clean (110) facet of W, reaction Hf(NMe2)4 → Hf(NMe2)3* + NMe2* (Hf(NMe2)4 = tetrakis(dimethylamido)hafnium) at a full inhibitor layer of butyl(dimethylamino)dimethylsilane (bound by SiMe2(nBu)(NMe2) → SiC8H20N* + ½ H2; 2.0 per nm²), 1.48 nm² cell, gas at 10 Pa by transition-state theory on rev-vdW-DF2//r2SCAN+rVV10 (remark: not checked against measurements; with estimated vibrations) -> log10 of the rate constant from the adsorbed state in s⁻¹ at 250 °C -18.0
disordered RuO$_{2}$ adlayer on Ru(0001) with surface OH coverage of 3.8 per nm² (model of native RuOx on Ru), reaction [C2H3O2]* + Ru(tmm)(CO)3 → [C2H3O2]Ru(tmm)(CO)2* + CO (Ru(tmm)(CO)3 = tricarbonyl(trimethylenemethane)ruthenium) at a full inhibitor layer of acetic acid (bound by AcOH + OH* → C2H3O2* + H2O; 3.8 per nm²), 1.57 nm² cell, gas at 10 Pa by transition-state theory on optB88-vdW//r2SCAN+rVV10 (remark: not checked against measurements; an unconfirmed saddle; its electronic state is in doubt; one patch of a glass that a learned potential made; with estimated vibrations) -> log10 of the rate constant from the adsorbed state in s⁻¹ at 250 °C -6.1
β-Si$_{3}$N$_{4}$(0001) with 6.0 OH/nm² and 6.0 NH/nm², reaction MoO2Br2 → MoO2Br2(HO)* (in which the surface's Si-O bond parts, with what it took from the surface in brackets), 1.50 nm² cell, gas at 10 Pa by transition-state theory on optB88-vdW//r2SCAN+rVV10 (remark: r2SCAN+rVV10 missed its lab check on sticking probabilities; the slab has a lower form; with estimated vibrations) -> log10 of the rate constant from the adsorbed state in s⁻¹ at 250 °C -0.6
amorphous Al$_{2}$O$_{3}$ film surface with an areal OH density of 7.2/nm², reaction O-H* + MoCp2H2 → O-MoH2(C5H5)* + CpH (MoCp2H2 = bis(cyclopentadienyl)dihydridomolybdenum) at a full inhibitor layer of aniline (bound by aniline + OH* → C6H6N* + H2O; 4.5 per nm²), less one molecule per cell,, 1.11 nm² cell, gas at 10 Pa by transition-state theory on HSE06-D3(BJ)//r2SCAN+rVV10 (remark: not checked against measurements; from a constrained structure, not a true saddle; one patch of a glass that a learned potential made; the slab has a lower form; with estimated vibrations) -> log10 of the rate constant from the adsorbed state in s⁻¹ at 250 °C -48.1
amorphous SiO$_{2}$ film surface with an areal OH density of 4.1/nm², reaction O-[C4H12NSi]* + Hf(NMe2)4 → O-Hf(NMe2)3* + [C4H12NSi]NMe2 (Hf(NMe2)4 = tetrakis(dimethylamido)hafnium) at a full inhibitor layer of bis(dimethylamino)dimethylsilane (bound by SiMe2(NMe2)2 + H* → SiC4H12N* + C2H7N; 2.1 per nm²), less one molecule per cell,, 1.45 nm² cell, gas at 10 Pa by transition-state theory on rev-vdW-DF2//r2SCAN+rVV10 (remark: not checked against measurements; one patch of a glass that a learned potential made; the reference layer relaxed to a lower form; the slab has a lower form; with estimated vibrations) -> log10 of the rate constant from the adsorbed state in s⁻¹ at 250 °C -6.0
H-terminated Si$_{0.5}$Ge$_{0.5}$(100)-(2×1) (one H per dimer atom), reaction Si-H* + SiHCl3 → Si-Cl* + SiH2Cl2, 1.22 nm² cell, gas at 10 Pa by transition-state theory on optB88-vdW//r2SCAN+rVV10 (remark: r2SCAN+rVV10 missed its lab check on sticking probabilities; one random arrangement of the alloy; with estimated vibrations) -> log10 of the rate constant from the adsorbed state in s⁻¹ at 250 °C -2.0
hydroxylated monoclinic ZrO2(-111), with 4.5 bridging OH per nm², reaction O-H* + MoO2Cl2 → O-MoO2Cl* + HCl at a full inhibitor layer of butylphosphonic acid (bound by BuPO3H2 + OH* → PC4H10O3* + H2O; 4.5 per nm²), 1.33 nm² cell, gas at 10 Pa by transition-state theory on rev-vdW-DF2//r2SCAN+rVV10 (remark: not checked against measurements; from a constrained structure, not a true saddle; the reference layer relaxed to a lower form; with estimated vibrations) -> log10 of the rate constant from the adsorbed state in s⁻¹ at 400 °C -15.5
amorphous HfO$_{2}$ film surface with an areal OH density of 6.7/nm², reaction O-H* + HfCp2Cl2 → O-Hf(C5H5)Cl2* + CpH (HfCp2Cl2 = dichlorobis(cyclopentadienyl)hafnium) at a full inhibitor layer of bis(dimethylamino)dimethylsilane (bound by SiMe2(NMe2)2 + H* → SiC4H12N* + C2H7N; 1.7 per nm²), 1.19 nm² cell, gas at 10 Pa by transition-state theory on HSE06-D3(BJ)//r2SCAN+rVV10 (remark: not checked against measurements; from a constrained structure, not a true saddle; one patch of a glass that a learned potential made; with estimated vibrations) -> log10 of the rate constant from the adsorbed state in s⁻¹ at 250 °C -13.7
clean (0001) facet of Ru, reaction [C6H5N]H* + Ru(EtCp)(dmpd) → [C6H5N]Ru(EtCp)* + Hdmpd (Ru(EtCp)(dmpd) = (2,4-dimethylpentadienyl)(ethylcyclopentadienyl)ruthenium) at a full inhibitor layer of aniline (bound by aniline → C6H6N* + ½ H2; 1.9 per nm²), 1.57 nm² cell, gas at 10 Pa by transition-state theory on rev-vdW-DF2//r2SCAN+rVV10 (remark: not checked against measurements; with estimated vibrations) -> log10 of the rate constant from the adsorbed state in s⁻¹ at 250 °C -3.6
amorphous TiO$_{2}$ film surface with an areal OH density of 4.1/nm², reaction HfCpCl3 → Hf(C5H5)Cl2* + Cl* (HfCpCl3 = trichloro(cyclopentadienyl)hafnium), 1.46 nm² cell, gas at 10 Pa by transition-state theory on rev-vdW-DF2//r2SCAN+rVV10 (remark: this method missed its lab check on sticking probabilities; one patch of a glass that a learned potential made; the saddle may be that of another motion) -> log10 of the rate constant from the adsorbed state in s⁻¹ at 250 °C 9.2
clean (111) facet of Cu, reaction Hf(NMe2)4 → Hf(NMe2)3* + NMe2* (Hf(NMe2)4 = tetrakis(dimethylamido)hafnium) at a full inhibitor layer of hexanethiol (bound by HexSH → C6H13S* + ½ H2; 6.1 per nm²), 1.48 nm² cell, gas at 10 Pa by transition-state theory on optB88-vdW//r2SCAN+rVV10 (remark: not checked against measurements; a surface atom is drawn up, over an unknown barrier; from a constrained structure, not a true saddle; its electronic state is in doubt; with estimated vibrations) -> log10 of the rate constant from the adsorbed state in s⁻¹ at 250 °C -24.3
pristine TiN(100), reaction [C4H9S]* + RuCp2 → C5H5* + [C4H9S]Ru(C5H5) (RuCp2 = bis(cyclopentadienyl)ruthenium) at a full inhibitor layer of butanethiol (bound by BuSH → C4H9S* + ½ H2; 5.6 per nm²), less one molecule per cell,, 1.78 nm² cell, gas at 10 Pa by transition-state theory on rev-vdW-DF2//r2SCAN+rVV10 (remark: not checked against measurements; from a constrained structure, not a true saddle; the reference layer relaxed to a lower form; with estimated vibrations) -> log10 of the rate constant from the adsorbed state in s⁻¹ at 250 °C -31.7
clean (110) facet of Mo, reaction Ru(tmm)(CO)3 → Ru(tmm)(CO)3* (between the inhibitors; Ru(tmm)(CO)3 = tricarbonyl(trimethylenemethane)ruthenium) at a full inhibitor layer of bis(dimethylamino)dimethylsilane (bound by SiMe2(NMe2)2 → SiC6H17N2* + ½ H2; 2.0 per nm²), 1.54 nm² cell, gas at 10 Pa by transition-state theory on optB88-vdW//r2SCAN+rVV10 (remark: not checked against measurements; from a constrained structure, not a true saddle; the inhibitors move aside, over an unknown barrier; the top may be a constrained point on the way into the layer; with estimated vibrations) -> log10 of the rate constant from the adsorbed state in s⁻¹ at 250 °C 11.7
OH-covered Cu$_{2}$O(100) (5.6 bridging OH per nm²), a model for native Cu oxide, reaction [C5H7O2]* + Ru(tmm)(CO)3 → [C5H7O2]Ru(tmm)(CO)2* + CO (Ru(tmm)(CO)3 = tricarbonyl(trimethylenemethane)ruthenium) at a full inhibitor layer of acetylacetone (enol) (bound by Hacac + OH* → C5H7O2* + H2O; 2.8 per nm²), less one molecule per cell,, 1.43 nm² cell, gas at 10 Pa by transition-state theory on optB88-vdW//r2SCAN+rVV10 (remark: not checked against measurements; an unconfirmed saddle; with estimated vibrations) -> log10 of the rate constant from the adsorbed state in s⁻¹ at 250 °C -8.6
Si(100)-(2×1), with one H on each dimer atom, reaction Si-H* + Hf(NMe2)4 → Si-Hf(NMe2)3* + HNMe2 (Hf(NMe2)4 = tetrakis(dimethylamido)hafnium) at a full inhibitor layer of butylphosphonic acid (bound by BuPO3H2 + H* → PC4H10O3* + H2; 5.1 per nm²), less one molecule per cell,, 1.18 nm² cell, gas at 10 Pa by transition-state theory on HSE06-D3(BJ)//r2SCAN+rVV10 (remark: not checked against measurements; a structure isn't fully relaxed; a surface atom is drawn up, over an unknown barrier; from a constrained structure, not a true saddle; its electronic state is in doubt; other bonds change too; with estimated vibrations) -> log10 of the rate constant from the adsorbed state in s⁻¹ at 250 °C -63.4